Computed values

At the DFT-HSE06 level, the (100) surface of Si4CGe3 (I-42m) (5.2 Å film) shows a calculated band-gap energy of 0.00 eV.
According to PBEsol+D3(BJ), an Al2Sr3O6(101) slab (I4/mmm, tetragonal) (slab thickness = 11.0 Å) has a valence band maximum below the vacuum level of 4.48 eV.
According to r²SCAN+SOC, a neutral missing Zn atom (v_Zn) (next to 8 Ti and 6 Zn) in Zn3Ti2Hf (P4/mmm, tetragonal) (24-atom supercell, elemental reference states) has a ΔEf of 2.07 eV.
According to SevenNet-0 (machine-learned potential), CrCsTe2 (R-3m, rhombohedral) has a ΔHf of -0.62 eV per atom.
At the TM level, NiPt2Pd3Ge3 (Pm, monoclinic) shows a density of states within about 0.4 eV of the Fermi energy of 0.270 states/eV per atom.
According to DFT-r2SCAN, a BiInPt2Ti2(110) slab (I-42d, tetragonal) (slab thickness = 6.6 Å) has an average nearest-neighbor distance ⟨dNN⟩ of 2.630 Å, a separation of the film's two opposite outermost atomic planes of 5.050 Å and a min. internuclear distance of 2.531 Å.
According to PET-MAD-S 1.6 (machine-learned potential), RhAuGa3 (C2/m) (remark: doubtful; without LO-TO splitting) has a top zone-centre optical mode of 294 cm^-1.
According to DFT-HSE06, Au substituting for Rh (Au_Rh) (site 4 of 4) in Pt4Rh7Ru (P-3m1, trigonal) (14.3% Au substitution) has a density of states within about 0.4 eV of the Fermi energy of 0.951 states/eV per atom.